Relaxed structures from a DFT study of the reaction O-H* + Ga2Cl6 → O-Ga2Cl5* + HCl (first ligand exchange) on hydroxylated α-Al2O3(0001), with 15.3 bridging OH per nm²

They can include metastable forms and reference structures, such as a clean host or a free molecule. Learned potentials proposed many of the starting structures, and made any amorphous part.

A slab (Al49Cl6Ga2H21O84), relaxed in r2SCAN+rVV10 with the first 35 atoms held:
162
Lattice="12.5758 0 0 -6.2879 10.891 0 0 0 25" pbc="T T F"
Al 0.001 0 6
Al 8.085 1.556 6
Al 3.594 3.112 6
Al -0.897 4.668 6
Al 7.187 6.224 6
Al 2.696 7.78 6
Al -1.796 9.335 6
O 11.002 0.59 6.137
O 1.299 1.069 6.137
O 3.871 1.453 6.137
O 6.511 2.146 6.137
O 9.383 2.625 6.137
O -0.621 3.009 6.137
O 2.019 3.702 6.137
O 4.892 4.181 6.137
O 7.464 4.565 6.137
O -2.472 5.258 6.137
O 0.401 5.737 6.137
O 2.972 6.121 6.137
O 5.612 6.814 6.137
O -4.091 7.293 6.137
O -1.519 7.677 6.137
O 1.121 8.369 6.137
O 3.994 8.848 6.137
O 6.565 9.233 6.137
O -3.37 9.925 6.137
O -0.498 10.404 6.137
O 2.074 10.789 6.137
Al 5.391 1.038 7.002
Al 0.899 2.594 7.002
Al 8.984 4.149 7.002
Al 4.492 5.705 7.002
Al 0.001 7.261 7.002
Al -4.491 8.817 7.002
Al 3.594 10.373 7.002
Al 2.696 0.52 7.279
Al 10.779 2.073 7.283
Al 6.289 3.629 7.282
Al 1.801 5.186 7.279
Al -2.695 6.744 7.28
Al 5.389 8.299 7.279
Al 0.899 9.855 7.282
O 4.275 0.066 8.275
O 6.789 0.559 8.277
O 9.597 0.935 8.275
O -0.215 1.625 8.279
O 2.298 2.114 8.276
O 5.108 2.487 8.276
O 7.871 3.181 8.281
O 10.382 3.682 8.291
O 0.619 4.048 8.282
O 3.38 4.729 8.277
O 5.893 5.224 8.277
O 8.706 5.602 8.289
O -1.114 6.284 8.289
O 1.394 6.776 8.282
O 4.208 7.153 8.273
O 6.967 7.846 8.273
O -3.091 8.336 8.278
O -0.289 8.706 8.28
O 2.477 9.399 8.276
O 4.991 9.895 8.274
O -4.779 10.269 8.277
Al -0.887 4.665 9.147
Al 7.178 6.225 9.144
Al 2.699 7.777 9.148
Al -1.799 9.341 9.148
Al 12.569 0.001 9.153
Al 8.087 1.555 9.156
Al 3.599 3.106 9.152
Al 5.393 1.035 9.614
Al 0.905 2.586 9.611
Al 8.983 4.151 9.622
Al 4.489 5.699 9.612
Al 0.003 7.261 9.612
Al -4.506 8.836 9.601
Al 3.588 10.37 9.614
O -0.628 3.231 10.449
O 8.27 7.195 10.437
O 8.36 0.122 10.458
O 11.186 0.477 10.457
O 1.115 0.96 10.465
O 3.872 1.67 10.462
O 6.699 2.036 10.463
O 9.2 2.521 10.464
O 2.214 3.585 10.458
O 4.713 4.069 10.465
O 7.472 4.794 10.474
O -2.277 5.179 10.529
O 0.202 5.632 10.505
O 2.97 6.338 10.452
O 5.79 6.695 10.465
O -1.517 7.869 10.483
O 1.305 8.255 10.456
O 3.808 8.735 10.453
O 6.557 9.454 10.463
O -3.18 9.809 10.452
O -0.682 10.285 10.455
Al -2.771 6.782 11.324
Al 2.701 0.508 11.39
Al 10.775 2.059 11.393
Al 6.295 3.622 11.398
Al 1.826 5.178 11.387
Al 5.381 8.29 11.405
Al 0.908 9.85 11.399
Al 12.553 0.008 11.724
Al 8.062 1.568 11.733
Al 3.583 3.122 11.725
Al -0.884 4.631 11.714
Al 7.149 6.235 11.719
Al 2.678 7.801 11.712
Al -1.791 9.355 11.722
O 0.66 4.182 12.539
O -2.921 8.204 12.538
O 6.923 0.442 12.582
O 9.606 1.106 12.566
O -0.427 1.532 12.614
O 2.45 1.994 12.612
H 0.333 2.135 12.642
O 5.119 2.649 12.567
O 7.662 3.094 12.626
O -2.049 3.567 12.577
O 3.176 4.647 12.621
O 6.04 5.108 12.606
O 8.729 5.824 12.599
O 1.535 6.665 12.568
O 4.203 7.319 12.568
O 6.764 7.76 12.616
H 7.484 8.412 12.631
O -0.267 8.869 12.574
O 2.268 9.313 12.605
O 5.123 9.779 12.586
O -4.766 10.424 12.567
O -2.218 10.865 12.62
H 4.824 0.587 12.657
H 8.422 3.696 12.674
H 3.923 5.267 12.672
H -0.327 6.767 12.707
H 3.019 9.926 12.669
O -1.106 6.169 12.886
H 2.831 1.711 13.447
H 1.861 6.422 13.44
H 7.188 0.191 13.473
H 9.78 1.279 13.491
H 5.298 2.855 13.484
H -1.783 3.303 13.465
H 0.945 4.137 13.451
H 6.378 4.842 13.464
H 8.722 6.244 13.465
H 4.303 7.573 13.489
H -2.825 8.098 13.49
H -0.125 9.17 13.478
H 5.379 9.546 13.482
H -4.619 10.677 13.479
Ga -1.203 5.993 14.751
Cl -1.393 4.002 15.546
Cl 0.871 6.478 15.611
Cl -2.642 7.372 15.562
Cl 0.232 10.054 15.595
Cl 3.616 8.647 15.708
Ga 1.594 8.612 16.449
Cl 1.394 8.36 18.544

A slab (Al49Cl6Ga2H21O84), relaxed in r2SCAN+rVV10 with the first 35 atoms held:
162
Lattice="12.5758 0 0 -6.2879 10.891 0 0 0 25" pbc="T T F"
Al 0.001 0 6
Al 8.085 1.556 6
Al 3.594 3.112 6
Al -0.897 4.668 6
Al 7.187 6.224 6
Al 2.696 7.78 6
Al -1.796 9.335 6
O 11.002 0.59 6.137
O 1.299 1.069 6.137
O 3.871 1.453 6.137
O 6.511 2.146 6.137
O 9.383 2.625 6.137
O -0.621 3.009 6.137
O 2.019 3.702 6.137
O 4.892 4.181 6.137
O 7.464 4.565 6.137
O -2.472 5.258 6.137
O 0.401 5.737 6.137
O 2.972 6.121 6.137
O 5.612 6.814 6.137
O -4.091 7.293 6.137
O -1.519 7.677 6.137
O 1.121 8.369 6.137
O 3.994 8.848 6.137
O 6.565 9.233 6.137
O -3.37 9.925 6.137
O -0.498 10.404 6.137
O 2.074 10.789 6.137
Al 5.391 1.038 7.002
Al 0.899 2.594 7.002
Al 8.984 4.149 7.002
Al 4.492 5.705 7.002
Al 0.001 7.261 7.002
Al -4.491 8.817 7.002
Al 3.594 10.373 7.002
Al 2.695 0.517 7.282
Al 10.78 2.073 7.281
Al 6.292 3.63 7.28
Al 1.797 5.188 7.281
Al -2.695 6.743 7.278
Al 5.39 8.299 7.283
Al 0.9 9.855 7.28
O 4.276 0.068 8.278
O 6.79 0.557 8.273
O 9.6 0.93 8.277
O -0.214 1.623 8.281
O 2.297 2.124 8.289
O 5.109 2.493 8.279
O 7.872 3.175 8.276
O 10.383 3.67 8.273
O 0.621 4.046 8.287
O 3.377 4.73 8.29
O 5.885 5.222 8.283
O 8.698 5.599 8.274
O -1.118 6.291 8.272
O 1.402 6.782 8.28
O 4.202 7.152 8.284
O 6.969 7.843 8.278
O -3.093 8.338 8.274
O -0.286 8.712 8.277
O 2.48 9.4 8.278
O 4.993 9.892 8.279
O -4.776 10.27 8.276
Al 8.09 1.551 9.15
Al 3.604 3.11 9.147
Al -0.906 4.669 9.141
Al 0.001 -0.001 9.155
Al 7.189 6.221 9.151
Al 2.691 7.785 9.155
Al -1.801 9.336 9.15
Al 5.4 1.029 9.61
Al 0.898 2.597 9.619
Al 8.979 4.143 9.61
Al 4.493 5.707 9.614
Al -0.01 7.279 9.602
Al -4.496 8.814 9.61
Al 3.594 10.37 9.617
O 3.866 1.675 10.446
O 6.706 2.032 10.446
O 0.188 5.637 10.434
O 8.362 0.113 10.465
O 11.19 0.476 10.469
O 1.115 0.967 10.463
O 9.209 2.512 10.457
O -0.619 3.235 10.464
O 2.219 3.615 10.523
O 4.693 4.079 10.505
O 7.46 4.788 10.453
O -2.295 5.141 10.462
O 2.972 6.316 10.49
O 5.799 6.702 10.461
O 8.299 7.183 10.46
O -1.525 7.898 10.462
O 1.311 8.255 10.461
O 3.812 8.73 10.466
O 6.566 9.457 10.462
O -3.187 9.809 10.453
O -0.681 10.291 10.462
Al 1.723 5.217 11.328
Al 2.692 0.504 11.377
Al 10.784 2.068 11.399
Al 6.317 3.621 11.386
Al -2.701 6.737 11.393
Al 5.404 8.298 11.398
Al 0.902 9.843 11.407
Al 12.557 0.018 11.732
Al 8.074 1.565 11.717
Al 3.612 3.072 11.716
Al -0.933 4.681 11.713
Al 7.166 6.242 11.721
Al 2.701 7.802 11.737
Al -1.819 9.347 11.719
O 5.156 2.637 12.54
O 1.58 6.64 12.541
O 6.925 0.448 12.587
H 4.831 0.581 12.625
O 9.608 1.097 12.569
O -0.418 1.543 12.625
O 2.453 2.007 12.594
O 7.681 3.101 12.586
O -2.04 3.556 12.609
H 8.429 3.718 12.639
O 0.642 4.245 12.559
O 6.021 5.11 12.579
O 8.701 5.76 12.562
O -1.322 6.206 12.612
H -0.61 6.867 12.625
O 4.239 7.316 12.566
O 6.772 7.762 12.62
O -2.956 8.224 12.595
O -0.285 8.875 12.586
O 2.268 9.308 12.631
O 5.14 9.779 12.602
O -4.76 10.441 12.56
O -2.225 10.878 12.594
H 0.337 2.153 12.663
H 4.163 5.184 12.683
H 7.53 8.369 12.651
H 3.009 9.934 12.682
O 3.364 4.612 12.863
H 2.792 1.684 13.435
H 5.488 2.584 13.441
H 7.195 0.25 13.487
H 9.753 1.325 13.488
H -1.688 3.291 13.462
H 0.671 4.573 13.466
H 6.296 4.88 13.472
H 8.863 5.975 13.481
H 1.491 6.563 13.493
H 4.432 7.485 13.489
H -2.625 7.987 13.465
H -0.176 9.175 13.492
H 5.476 9.511 13.461
H -4.566 10.619 13.48
Ga 3.262 4.588 14.741
Cl 6.78 2.348 15.47
Cl 1.363 5.356 15.456
Cl 3.212 2.464 15.575
Cl 4.927 5.643 15.573
Cl -1.424 10.258 15.877
Ga 5.184 1.387 16.538
Cl 4.952 1.809 18.597

A slab (Al49Cl6Ga2H21O84), relaxed in r2SCAN+rVV10 with the first 35 atoms held:
162
Lattice="12.5758 0 0 -6.2879 10.891 0 0 0 25" pbc="T T F"
Al 0.001 0 6
Al 8.085 1.556 6
Al 3.594 3.112 6
Al -0.897 4.668 6
Al 7.187 6.224 6
Al 2.696 7.78 6
Al -1.796 9.335 6
O 11.002 0.59 6.137
O 1.299 1.069 6.137
O 3.871 1.453 6.137
O 6.511 2.146 6.137
O 9.383 2.625 6.137
O -0.621 3.009 6.137
O 2.019 3.702 6.137
O 4.892 4.181 6.137
O 7.464 4.565 6.137
O -2.472 5.258 6.137
O 0.401 5.737 6.137
O 2.972 6.121 6.137
O 5.612 6.814 6.137
O -4.091 7.293 6.137
O -1.519 7.677 6.137
O 1.121 8.369 6.137
O 3.994 8.848 6.137
O 6.565 9.233 6.137
O -3.37 9.925 6.137
O -0.498 10.404 6.137
O 2.074 10.789 6.137
Al 5.391 1.038 7.002
Al 0.899 2.594 7.002
Al 8.984 4.149 7.002
Al 4.492 5.705 7.002
Al 0.001 7.261 7.002
Al -4.491 8.817 7.002
Al 3.594 10.373 7.002
Al 2.695 0.518 7.283
Al 10.78 2.073 7.281
Al 6.291 3.631 7.281
Al 1.797 5.188 7.279
Al -2.697 6.743 7.278
Al 5.391 8.299 7.284
Al 0.9 9.855 7.279
O 4.277 0.067 8.28
O 6.79 0.556 8.276
O 9.6 0.93 8.277
O -0.212 1.624 8.281
O 2.297 2.124 8.288
O 5.11 2.492 8.282
O 7.87 3.174 8.279
O 10.381 3.668 8.27
O 0.621 4.047 8.286
O 3.377 4.73 8.287
O 5.887 5.222 8.282
O 8.696 5.598 8.274
O -1.117 6.291 8.268
O 1.402 6.782 8.277
O 4.204 7.15 8.284
O 6.969 7.845 8.278
O -3.094 8.34 8.274
O -0.285 8.712 8.278
O 2.48 9.4 8.278
O 4.995 9.894 8.278
O -4.774 10.272 8.278
Al 3.602 3.11 9.146
Al -0.908 4.667 9.135
Al 0.004 0.003 9.158
Al 8.091 1.549 9.154
Al 7.188 6.222 9.155
Al 2.694 7.784 9.153
Al -1.802 9.336 9.151
Al 5.397 1.03 9.614
Al 0.898 2.599 9.621
Al 8.974 4.14 9.611
Al 4.497 5.706 9.613
Al -0.011 7.278 9.595
Al -4.495 8.818 9.611
Al 3.6 10.37 9.616
O -2.296 5.143 10.447
O 0.191 5.647 10.434
O 8.366 0.111 10.463
O 11.193 0.48 10.468
O 1.121 0.975 10.475
O 3.862 1.673 10.451
O 6.706 2.026 10.458
O 9.202 2.512 10.465
O -0.625 3.238 10.456
O 2.218 3.614 10.518
O 4.699 4.082 10.499
O 7.46 4.782 10.463
O 2.972 6.31 10.489
O 5.805 6.696 10.461
O 8.294 7.183 10.455
O -1.531 7.896 10.454
O 1.314 8.244 10.463
O 3.817 8.729 10.456
O 6.572 9.464 10.462
O -3.186 9.814 10.463
O -0.678 10.288 10.467
Al 1.724 5.22 11.336
Al 2.697 0.51 11.401
Al 10.783 2.073 11.402
Al 6.316 3.618 11.4
Al -2.72 6.733 11.378
Al 5.416 8.302 11.396
Al 0.914 9.837 11.388
Al 12.557 0.025 11.737
Al 8.069 1.557 11.729
Al 3.611 3.084 11.71
Al -0.939 4.689 11.697
Al 7.163 6.239 11.734
Al 2.722 7.79 11.732
Al -1.818 9.344 11.719
O 5.155 2.624 12.519
O 0.629 4.251 12.527
O 4.269 7.307 12.525
O 6.936 0.417 12.601
H 4.84 0.581 12.644
O 9.611 1.098 12.57
O -0.423 1.55 12.626
O 2.48 2.022 12.64
O 7.675 3.085 12.622
O -2.047 3.572 12.599
O 6.039 5.103 12.618
H 4.063 5.294 12.621
O 8.704 5.761 12.558
O -1.331 6.218 12.586
O 1.699 6.601 12.64
H -0.727 6.974 12.561
O 6.782 7.77 12.614
O -2.953 8.221 12.591
O -0.269 8.82 12.557
O 2.275 9.299 12.616
O 5.138 9.78 12.598
O -4.761 10.455 12.574
O -2.207 10.866 12.615
H 0.326 2.165 12.674
H 8.435 3.691 12.656
H 7.547 8.368 12.652
H 3.025 9.915 12.675
O 3.336 4.643 12.81
H 0.963 6.974 13.127
H 0.665 4.555 13.439
H 7.272 0.154 13.462
H 9.78 1.315 13.487
H 2.864 1.731 13.474
H 5.318 2.689 13.463
H -1.731 3.35 13.478
H 6.401 4.832 13.467
H 8.921 5.934 13.476
H 4.399 7.415 13.471
H -2.667 7.967 13.473
H -0.14 9.044 13.484
H 5.455 9.498 13.459
H -4.597 10.67 13.492
Ga 3.232 4.686 14.696
Cl 4.106 2.856 15.468
Cl 1.114 4.475 15.544
Cl 0.672 8.07 15.537
Cl 4.113 6.437 15.554
Cl -2.117 5.771 15.851
Ga -0.146 6.33 16.503
Cl 0.284 6.12 18.564

A slab (Al49Cl6Ga2H21O84), relaxed in r2SCAN+rVV10 with the first 35 atoms held:
162
Lattice="12.5758 0 0 -6.2879 10.891 0 0 0 25" pbc="T T F"
Al 0.001 0 6
Al 8.085 1.556 6
Al 3.594 3.112 6
Al -0.897 4.668 6
Al 7.187 6.224 6
Al 2.696 7.78 6
Al -1.796 9.335 6
O 11.002 0.59 6.137
O 1.299 1.069 6.137
O 3.871 1.453 6.137
O 6.511 2.146 6.137
O 9.383 2.625 6.137
O -0.621 3.009 6.137
O 2.019 3.702 6.137
O 4.892 4.181 6.137
O 7.464 4.565 6.137
O -2.472 5.258 6.137
O 0.401 5.737 6.137
O 2.972 6.121 6.137
O 5.612 6.814 6.137
O -4.091 7.293 6.137
O -1.519 7.677 6.137
O 1.121 8.369 6.137
O 3.994 8.848 6.137
O 6.565 9.233 6.137
O -3.37 9.925 6.137
O -0.498 10.404 6.137
O 2.074 10.788 6.137
Al 5.39 1.038 7.002
Al 0.899 2.594 7.002
Al 8.984 4.149 7.002
Al 4.492 5.705 7.002
Al 0.001 7.261 7.002
Al -4.49 8.817 7.002
Al 3.594 10.373 7.002
Al 2.694 0.52 7.279
Al 10.78 2.076 7.283
Al 6.289 3.632 7.279
Al 1.796 5.185 7.283
Al -2.694 6.74 7.282
Al 5.394 8.298 7.28
Al 0.898 9.855 7.28
O 4.272 0.067 8.273
O 6.791 0.557 8.277
O 9.593 0.927 8.283
O -0.218 1.62 8.279
O 2.296 2.116 8.274
O 5.103 2.49 8.276
O 7.869 3.178 8.275
O 10.383 3.669 8.277
O 0.614 4.047 8.278
O 3.377 4.736 8.279
O 5.891 5.226 8.275
O 8.702 5.599 8.276
O -1.111 6.291 8.281
O 1.399 6.792 8.29
O 4.211 7.16 8.282
O 6.973 7.842 8.278
O -3.091 8.336 8.275
O -0.277 8.713 8.288
O 2.479 9.397 8.289
O 4.988 9.889 8.283
O -4.775 10.266 8.274
Al 8.082 1.561 9.149
Al 2.704 7.778 9.146
Al -1.803 9.335 9.143
Al 3.587 3.113 9.151
Al -0.897 4.668 9.158
Al 7.193 6.218 9.152
Al -6.284 10.888 9.151
Al 5.378 1.053 9.599
Al 0.892 2.593 9.615
Al 8.987 4.146 9.615
Al 4.498 5.7 9.611
Al 0 7.262 9.621
Al -4.494 8.81 9.612
Al 3.596 10.374 9.614
O 6.7 2.029 10.448
O 2.964 6.342 10.449
O -0.71 10.305 10.436
O 8.361 0.089 10.488
O 11.186 0.475 10.466
O 1.114 0.959 10.458
O 3.864 1.676 10.459
O 9.2 2.504 10.457
O -0.623 3.233 10.465
O 2.202 3.589 10.461
O 4.707 4.072 10.462
O 7.464 4.783 10.458
O -2.283 5.146 10.463
O 0.218 5.635 10.469
O 5.807 6.698 10.457
O 8.306 7.181 10.465
O -1.516 7.903 10.468
O 1.318 8.285 10.524
O 3.797 8.746 10.502
O 6.566 9.452 10.455
O -3.192 9.808 10.462
Al 0.823 9.885 11.334
Al 2.691 0.514 11.391
Al 10.788 2.07 11.408
Al 6.293 3.621 11.385
Al 1.793 5.174 11.396
Al -2.689 6.734 11.398
Al 5.421 8.29 11.392
Al 12.561 0.023 11.72
Al 8.084 1.575 11.722
Al 3.572 3.124 11.721
Al -0.919 4.68 11.735
Al 7.175 6.232 11.725
Al 2.71 7.748 11.71
Al -1.833 9.346 11.717
O 6.954 0.426 12.542
O 4.253 7.301 12.531
H 4.795 0.629 12.62
O 9.611 1.088 12.576
O -0.42 1.535 12.62
O 2.44 1.997 12.595
O 5.114 2.643 12.564
O 7.657 3.09 12.605
O 10.514 3.555 12.585
O 0.626 4.22 12.57
O 3.17 4.647 12.613
O 6.04 5.106 12.606
H 3.932 5.247 12.641
O 8.713 5.76 12.565
O -1.321 6.206 12.627
O 1.558 6.684 12.603
O 6.776 7.757 12.621
O -2.94 8.22 12.61
O -0.259 8.918 12.571
O 5.142 9.772 12.581
O -4.769 10.429 12.564
O -2.218 10.874 12.611
H 0.324 2.157 12.671
H 8.41 3.704 12.653
H -0.564 6.812 12.672
H 7.531 8.368 12.665
H 3.204 9.933 12.68
O 2.457 9.299 12.854
H 6.409 4.83 13.449
H 5.485 9.518 13.442
H 6.972 0.325 13.497
H 9.719 1.388 13.484
H 2.778 1.744 13.458
H 5.275 2.896 13.474
H -1.838 3.333 13.492
H 0.791 4.417 13.492
H 8.889 5.955 13.486
H 1.887 6.402 13.465
H 4.48 7.262 13.46
H -2.588 7.954 13.463
H -0.232 9.265 13.471
H -4.613 10.665 13.479
Ga 2.376 9.137 14.733
Cl 9.018 2.589 15.489
Cl 2.729 7.149 15.484
Cl 0.581 10.06 15.493
Cl 4.175 10.266 15.512
Ga 10.034 1.317 16.91
Cl -0.512 1.859 17.264
Cl 8.856 0.565 18.502

A slab (Al49H21O84), relaxed in r2SCAN+rVV10 with the first 35 atoms held:
154
Lattice="12.5758 0 0 -6.2879 10.891 0 0 0 25" pbc="T T F"
Al 0.001 0 6
Al 8.085 1.556 6
Al 3.594 3.112 6
Al -0.897 4.668 6
Al 7.187 6.224 6
Al 2.696 7.78 6
Al -1.796 9.335 6
O 11.002 0.59 6.137
O 1.299 1.069 6.137
O 3.871 1.453 6.137
O 6.511 2.146 6.137
O 9.383 2.625 6.137
O -0.621 3.009 6.137
O 2.019 3.702 6.137
O 4.892 4.181 6.137
O 7.464 4.565 6.137
O -2.472 5.258 6.137
O 0.401 5.737 6.137
O 2.972 6.121 6.137
O 5.612 6.814 6.137
O -4.091 7.293 6.137
O -1.519 7.677 6.137
O 1.121 8.369 6.137
O 3.994 8.848 6.137
O 6.565 9.233 6.137
O -3.37 9.925 6.137
O -0.498 10.404 6.137
O 2.074 10.788 6.137
Al 5.39 1.038 7.002
Al 0.899 2.594 7.002
Al 8.984 4.149 7.002
Al 4.492 5.705 7.002
Al 0.001 7.261 7.002
Al -4.49 8.817 7.002
Al 3.594 10.373 7.002
Al 2.696 0.519 7.28
Al 10.781 2.074 7.28
Al 6.288 3.631 7.28
Al 1.797 5.189 7.283
Al -2.693 6.743 7.281
Al 5.389 8.297 7.281
Al 0.899 9.853 7.281
O 4.273 0.067 8.282
O 6.787 0.56 8.278
O 9.6 0.934 8.277
O -0.214 1.62 8.278
O 2.297 2.116 8.28
O 5.103 2.488 8.279
O 7.869 3.178 8.282
O 10.383 3.672 8.28
O 0.614 4.045 8.28
O 3.376 4.734 8.278
O 5.892 5.225 8.275
O 8.701 5.6 8.28
O -1.117 6.289 8.283
O 1.395 6.782 8.28
O 4.208 7.156 8.278
O 6.973 7.844 8.281
O -3.091 8.337 8.28
O -0.288 8.713 8.277
O 2.482 9.402 8.277
O 4.995 9.894 8.275
O -4.773 10.267 8.281
Al 8.087 1.554 9.148
Al 3.591 3.117 9.149
Al 7.187 6.219 9.145
Al -6.287 10.89 9.145
Al -0.895 4.67 9.15
Al 2.693 7.777 9.159
Al -1.794 9.334 9.15
Al 5.385 1.043 9.61
Al 0.905 2.599 9.612
Al 8.985 4.149 9.611
Al 4.48 5.709 9.614
Al 0.002 7.261 9.621
Al -4.49 8.812 9.611
Al 3.589 10.367 9.606
O 1.303 8.282 10.447
O 8.363 0.13 10.456
O 11.185 0.468 10.463
O 1.109 0.962 10.471
O 3.863 1.679 10.471
O 6.694 2.037 10.467
O 9.2 2.521 10.467
O -0.624 3.211 10.459
O 2.2 3.598 10.478
O 4.715 4.074 10.452
O 7.471 4.787 10.469
O -2.29 5.134 10.484
O 0.201 5.629 10.478
O 2.97 6.351 10.462
O 5.802 6.697 10.46
O 8.309 7.186 10.473
O -1.517 7.894 10.478
O 3.81 8.744 10.463
O 6.563 9.446 10.462
O -3.185 9.809 10.469
O -0.687 10.304 10.464
Al 2.693 0.516 11.377
Al 10.779 2.057 11.378
Al 6.29 3.628 11.388
Al -2.684 6.732 11.394
Al 5.382 8.28 11.391
Al 0.907 9.865 11.378
Al 1.801 5.233 11.461
Al 8.065 1.582 11.719
Al 3.582 3.154 11.705
Al -0.876 4.639 11.71
Al 7.162 6.237 11.706
Al 2.672 7.809 11.738
Al -1.805 9.359 11.721
Al 6.256 10.87 11.711
O 4.218 7.311 12.549
O 4.056 0.001 12.623
O 6.939 0.457 12.606
H 4.808 0.619 12.65
O 9.606 1.099 12.565
O -0.43 1.492 12.638
H 0.396 1.99 12.625
O 2.404 2.045 12.62
O 5.105 2.651 12.568
O 7.663 3.098 12.631
O -2.007 3.531 12.631
O 0.634 4.311 12.633
O 3.187 4.652 12.609
O 6.043 5.107 12.605
O 8.685 5.801 12.633
O -1.292 6.176 12.615
O 1.572 6.703 12.604
O 6.771 7.758 12.625
O -2.917 8.222 12.633
H 7.512 8.386 12.63
O -0.261 8.905 12.578
O 2.28 9.348 12.612
O 5.133 9.758 12.604
H 3.034 9.96 12.631
O -4.765 10.436 12.559
H 8.411 3.715 12.678
H 3.904 5.299 12.688
H 0.657 6.999 12.706
H 1.097 3.537 12.96
H 7.345 0.165 13.426
H 2.8 1.758 13.449
H -1.564 3.212 13.423
H 6.443 4.827 13.431
H 5.494 9.472 13.446
H 9.763 1.369 13.469
H 5.256 2.94 13.468
H -1.637 5.91 13.469
H 8.661 6.286 13.462
H 4.336 7.491 13.48
H -2.469 8.009 13.455
H -0.101 9.208 13.471
H -4.588 10.644 13.475

A slab (Al49Cl5Ga2H20O84), relaxed in r2SCAN+rVV10 with the first 35 atoms held:
160
Lattice="12.5758 0 0 -6.2879 10.891 0 0 0 25" pbc="T T F"
Al 0.001 0 6
Al 8.085 1.556 6
Al 3.594 3.112 6
Al -0.897 4.668 6
Al 7.187 6.224 6
Al 2.696 7.78 6
Al -1.796 9.335 6
O 11.002 0.59 6.137
O 1.299 1.069 6.137
O 3.871 1.453 6.137
O 6.511 2.146 6.137
O 9.383 2.625 6.137
O -0.621 3.009 6.137
O 2.019 3.702 6.137
O 4.892 4.181 6.137
O 7.464 4.565 6.137
O -2.472 5.258 6.137
O 0.401 5.737 6.137
O 2.972 6.121 6.137
O 5.612 6.814 6.137
O -4.091 7.293 6.137
O -1.519 7.677 6.137
O 1.121 8.369 6.137
O 3.994 8.848 6.137
O 6.565 9.233 6.137
O -3.37 9.925 6.137
O -0.498 10.404 6.137
O 2.074 10.789 6.137
Al 5.391 1.038 7.002
Al 0.899 2.594 7.002
Al 8.984 4.149 7.002
Al 4.492 5.705 7.002
Al 0.001 7.261 7.002
Al -4.491 8.817 7.002
Al 3.594 10.373 7.002
Al 2.698 0.521 7.281
Al 10.781 2.078 7.282
Al 6.288 3.628 7.281
Al 1.795 5.186 7.283
Al -2.691 6.741 7.28
Al 5.39 8.299 7.277
Al 0.896 9.855 7.28
O 4.274 0.067 8.272
O 6.79 0.559 8.274
O 9.596 0.932 8.285
O -0.219 1.624 8.282
O 2.297 2.12 8.282
O 5.105 2.489 8.276
O 7.874 3.176 8.282
O 10.383 3.668 8.283
O 0.616 4.046 8.283
O 3.376 4.738 8.285
O 5.889 5.226 8.272
O 8.705 5.601 8.275
O -1.111 6.284 8.283
O 1.4 6.776 8.279
O 4.202 7.158 8.287
O 6.972 7.844 8.276
O -3.093 8.338 8.274
O -0.282 8.709 8.273
O 2.479 9.402 8.279
O 4.992 9.895 8.282
O -4.775 10.269 8.272
Al 0.007 0.011 9.143
Al 7.193 6.214 9.13
Al 2.678 7.776 9.147
Al -1.79 9.336 9.149
Al 8.076 1.556 9.157
Al 3.595 3.113 9.16
Al -0.893 4.665 9.163
Al 5.384 1.042 9.612
Al 0.911 2.609 9.627
Al 8.99 4.139 9.618
Al 4.479 5.691 9.61
Al -0.009 7.255 9.623
Al -4.47 8.818 9.595
Al 3.578 10.389 9.601
O 7.464 4.784 10.447
O 5.805 6.714 10.437
O -1.54 7.894 10.447
O 6.574 9.455 10.44
O -0.695 10.296 10.44
O 8.354 0.114 10.472
O 11.186 0.46 10.485
O 1.117 0.96 10.462
O 3.868 1.68 10.463
O 6.699 2.035 10.46
O 9.21 2.503 10.482
O -0.616 3.232 10.471
O 2.207 3.608 10.486
O 4.705 4.069 10.457
O -2.286 5.139 10.472
O 0.225 5.64 10.494
O 2.983 6.353 10.507
O 8.292 7.19 10.472
O 1.31 8.255 10.453
O 3.799 8.751 10.462
O -3.19 9.819 10.454
Al 5.395 8.313 11.231
Al 2.708 0.524 11.409
Al 10.802 2.071 11.392
Al 6.287 3.626 11.409
Al -2.687 6.739 11.408
Al 0.856 9.838 11.38
Al 1.795 5.211 11.477
Al 0.028 0.011 11.721
Al 8.064 1.563 11.727
Al 3.582 3.128 11.728
Al -0.919 4.686 11.741
Al 7.199 6.215 11.688
Al 2.682 7.803 11.724
Al -1.845 9.353 11.718
O 6.021 5.149 12.512
O -0.309 8.875 12.513
O -4.746 10.419 12.539
O 6.914 0.441 12.572
H 4.831 0.596 12.641
O 9.611 1.016 12.615
O -0.43 1.508 12.619
O 2.44 2.005 12.608
O 5.12 2.665 12.578
O 7.665 3.081 12.621
O 10.531 3.528 12.612
O 0.609 4.252 12.612
O 3.23 4.672 12.597
O 8.703 5.769 12.567
O -1.336 6.21 12.62
H 4.44 6.384 12.6
O 4.335 7.364 12.618
O 6.783 7.804 12.613
O -2.976 8.227 12.598
O 2.215 9.303 12.608
O 5.191 9.7 12.623
O -2.215 10.881 12.608
H 0.327 2.112 12.707
H 8.395 3.717 12.683
O 1.66 6.723 12.726
H -0.611 6.854 12.656
H 7.562 8.404 12.652
H 4.387 10.23 12.729
H 2.729 10.092 12.805
H 7.069 0.219 13.492
H 9.735 1.375 13.499
H 2.748 1.706 13.467
H 5.303 2.906 13.487
H -1.686 3.299 13.473
H 0.735 4.45 13.547
H 2.974 4.626 13.528
H 6.107 5.081 13.475
H 8.828 5.949 13.5
H -2.653 8.002 13.476
H -0.182 8.954 13.466
H -4.685 10.484 13.498
Ga 5.498 8.103 14.146
Ga 1.715 7.025 14.514
Cl 5.925 6.219 15.276
Cl 3.352 8.407 15.311
Cl -0.021 7.995 15.417
Cl 6.587 9.583 15.357
Cl 1.961 5.062 15.477
